1. wurtzite GaN [P63mc], P on N's site next to interstitial N, charge 0, spin 1/2, about Cs symmetry: PBEsol on HSE06 geometries total spin population on the Ga atoms 0.10 electrons, total spin population on the N atoms 0.36 electrons, total spin population on the P atoms 0.54 electrons